{"compound": "Mo at the coincidence interface of Cu(111) with N-terminated WC-type TaN(0001)", "system": "substituting for Cu 0.2 Å from the interface plane, one solute atom per 0.66 nm², matched at 4:3 surface cells, rotated by 30°, TaN strained by -0.6% and -0.6%", "method": "DFT (r2SCAN)", "remark": "not checked against measurements; an idealized interface, with no sites tried inside the TaN; the two sides sheared, so it depends on the coverage", "segregation energy from a substitutional site in bulk Cu (negative if bound) [eV]": -2.17}
{"compound": "solute Ru atom at the [001] symmetric tilt CSL boundary Σ17(410) in fcc Cu", "system": "Cu substitutional site, 3.2 Å off the boundary plane, 1 solute/0.79 nm²", "method": "DFT (r2SCAN)", "remark": "this method missed its lab check", "segregation energy from a substitutional site in bulk Cu (negative if bound) [eV]": 0.03}